| formula | symmetry | case | method | remark | result |
|---|---|---|---|---|---|
| orthorhombic barium disilicide | Pnma, orthorhombic | -0.75% biaxial strain in the (010) plane | r²SCAN | - | hole mass (harmonic mean over directions) 0.519 m_e; energy relative to the unstrained cell 0.758 meV/atom; mean in-plane stress, positive in tension -0.514 GPa |
| KCsPH<sub>5</sub> | Cm, monoclinic | - | TASK | - | hole mass (harmonic mean over directions) 2.405 m_e |
| CdCa<sub>2</sub>O<sub>3</sub> | P-3m1, trigonal | on the lattice of Ca2MgO3 | r²SCAN | - | hole mass (harmonic mean over directions) 0.791 m_e; shear modulus (Hill average) 84.63 GPa; Young's modulus (Hill average) 221.7 GPa; elastic constant C11 310.4 GPa; elastic constant C12 133.6 GPa |
| Na2AlH5 | P4/mmm | - | DFT-LDA | - | hole mass (harmonic mean over directions) 0.814 m_e |
| C<sub>7</sub>H<sub>8</sub>O<sub>2</sub>Te | P-1, triclinic | - | HLE17 | doubtful | hole mass (harmonic mean over directions) 2.769 m_e |
| Sc<sub>3</sub>Ga<sub>2</sub>N<sub>5</sub> | C2/m, monoclinic | +3% biaxial strain in the (010) plane | r²SCAN | - | hole mass (harmonic mean over directions) 0.494 m_e; energy relative to the unstrained cell 22.07 meV/atom; mean in-plane stress, positive in tension 10.34 GPa |
| SnGeSe2 | Pmn21 | -0.5% uniaxial strain along [100] | r²SCAN+rVV10 | - | hole mass (harmonic mean over directions) 0.279 m_e; energy relative to the unstrained cell 0.113 meV/atom; uniaxial stress, positive in tension -0.274 GPa |
| HfCdSi<sub>2</sub>O<sub>7</sub> | C2, monoclinic | - | v2-sregTM | - | hole mass (harmonic mean over directions) 2.212 m_e; median energy of the optical transitions 10.58 eV |
| gamma-tellurium dioxide | P2<sub>1</sub>2<sub>1</sub>2<sub>1</sub>, orthorhombic | +2% uniaxial strain along [001] | mBJ | - | hole mass (harmonic mean over directions) 3.247 m_e; median energy of the optical transitions 7.713 eV |
| C5H10N2O7P2 | P-1 | at 4 GPa | rVV10 | - | hole mass (harmonic mean over directions) 3.045 m_e |
| Sn<sub>3</sub>S<sub>4</sub>Se<sub>2</sub> | - | 2D sheet, +3% biaxial strain in its plane | PBEsol+D3 | - | hole mass (harmonic mean over directions) 0.441 m_e |
| GaCa<sub>2</sub>AgS<sub>4</sub> | Pmn2<sub>1</sub>, orthorhombic | - | GGA-PBEsol | doubtful | hole mass (harmonic mean over directions) 3.756 m_e |
| PdRbCsSi<sub>2</sub> | P3m1, trigonal | - | DFT-LDA | - | hole mass (harmonic mean over directions) 0.630 m_e; shear modulus (Hill average) 8.39 GPa; Young's modulus (Hill average) 22.36 GPa; elastic constant C11 20.96 GPa; elastic constant C12 12.85 GPa |
| Al3GaSe6 | Cm | +1.5% biaxial strain in the (001) plane | MGGAC | - | hole mass (harmonic mean over directions) 0.739 m_e |
| C<sub>4</sub>Cl<sub>6</sub> | R-3m, rhombohedral | at 4.5 GPa | rVV10 | - | hole mass (harmonic mean over directions) 1.130 m_e |
| ZnPb<sub>4</sub>S<sub>4</sub>Se | R3m, rhombohedral | - | r²SCAN | - | hole mass (harmonic mean over directions) 0.772 m_e |
| Zn<sub>3</sub>HgBe<sub>3</sub>Se<sub>7</sub> | R3m, rhombohedral | on the lattice of Be3HgZn3S7 | GGA-PBEsol | - | hole mass (harmonic mean over directions) 0.502 m_e |
| C<sub>26</sub>H<sub>26</sub>S<sub>2</sub> | P-1, triclinic | - | optB88-vdW | - | hole mass (harmonic mean over directions) 2.121 m_e |
| Mo4Te7Se | Cm | - | rev-vdW-DF2 | doubtful: two programs disagree under rev-vdW-DF2 | hole mass (harmonic mean over directions) 2.009 m_e |
| C<sub>17</sub>H<sub>15</sub>NO<sub>4</sub> | P1, triclinic | -1% biaxial strain in the (001) plane | rVV10 | doubtful | hole mass (harmonic mean over directions) 5.911 m_e |
| delta-vanadium oxyphosphate | - | - | PBEsol+U | - | hole mass (harmonic mean over directions) 4.265 m_e |
| AuCs<sub>2</sub>As | Cmcm, orthorhombic | on the lattice of Cs2AuSb | r²SCAN+D3(BJ) | - | hole mass (harmonic mean over directions) 1.126 m_e |
| Ga<sub>3</sub>Cd<sub>3</sub>Si<sub>2</sub>SbO<sub>14</sub> | P321, trigonal | - | GGA-PBEsol | doubtful: two programs disagree under PBEsol | hole mass (harmonic mean over directions) 3.335 m_e |
| As<sub>2</sub>S<sub>3</sub> (diarsenic trisulfide) | P2<sub>1</sub>/m, monoclinic | - | rev-vdW-DF2 | - | hole mass (harmonic mean over directions) 0.472 m_e; median energy of the optical transitions 2.354 eV |
| ScBr2I | C2/m | +1.2% biaxial strain in the (001) plane | DFT-LDA | doubtful | hole mass (harmonic mean over directions) 0.815 m_e |
| InAl4P2As3 | Imm2 | - | SCAN | - | hole mass (harmonic mean over directions) 0.379 m_e |
| AgAuK<sub>2</sub>Te<sub>2</sub> | C2/m, monoclinic | - | TASK | - | hole mass (harmonic mean over directions) 0.880 m_e |
| TiGeO4 | I-4 | +1.5% biaxial strain in the (001) plane | r²SCAN | doubtful | hole mass (harmonic mean over directions) 3.239 m_e |
| CdBeSiO<sub>4</sub> | I-4, tetragonal | - | GGA-PBEsol | - | hole mass (harmonic mean over directions) 1.922 m_e; shear modulus (Hill average) 53.11 GPa; Young's modulus (Hill average) 138.1 GPa; elastic constant C11 207.9 GPa; elastic constant C12 101.9 GPa |
| CuPS<sub>3</sub> | P4<sub>2</sub>/mnm, tetragonal | at 4 GPa | GGA-PBEsol | - | hole mass (harmonic mean over directions) 1.233 m_e |
| Lu<sub>4</sub>Te<sub>3</sub>S<sub>4</sub> | C2/m, monoclinic | - | r²SCAN | doubtful | hole mass (harmonic mean over directions) 0.535 m_e |
| C<sub>4</sub>F<sub>6</sub> | R-3m, rhombohedral | at 6 GPa | HSE06+D3 | doubtful | hole mass (harmonic mean over directions) 4.461 m_e |